Simulation summary

tetragonal InAlCa (I4/mmm) / rMS-RPBEl / formation energy: -0.26 eV per atom